Computed values

When CaMgLaPt2 in F222 is calculated with SevenNet-l3i5 (machine-learned potential), the energy of mixing from Mg2LaPt2 and Ca2LaPt2 in the I4/mmm structure is 11.91 meV/atom.